{"formula": "bare (-111) surface of monoclinic HfO₂", "case": "C atom (bonded to 3 H and N; one of 4 alike) of intact adsorbed SiMe2(NMe2)2, surface coverage 0.76 nm⁻²", "xc": "PBEsol ΔSCF on r²SCAN+rVV10 geometries", "remark": "not checked against measurements; at best metastable, as a reacted form is lower", "ΔE_b(C 1s) vs. C bound to 3 H and one N in gaseous (CH3)2Si[N(CH3)2]2 [eV]": 0.00}